tetragonal RbCaH$_{2}$F [P4/mmm], uniaxial strain ε = +1.6% along [100]
functional: r2SCAN+D4
V/N: 18.1 Å³ per atom

monoclinic Rb$_{2}$CaThSe$_{4}$ [P2/m]
functional: optB86b-vdW
formation energy: -1.74 eV atom⁻¹